When F5 In3 O2 (Pnma) is calculated with r2SCAN (remark: without LO-TO splitting), the highest Γ-point phonon frequency is 626 cm^-1. When Cr1 O5 Sr1 V1 (C2/c) is calculated with r2SCAN+U (remark: without LO-TO splitting), the highest Γ-point phonon frequency is 878 cm^-1. When cubic Laves phase YNi₂ is calculated with r2SCAN (remark: without LO-TO splitting), the highest Γ-point phonon frequency is 251 cm^-1. When F6 Sn1 Zn2 (P3̄1m) is calculated with r2SCAN (remark: has imaginary modes; without LO-TO splitting), the highest Γ-point phonon frequency is 436 cm^-1.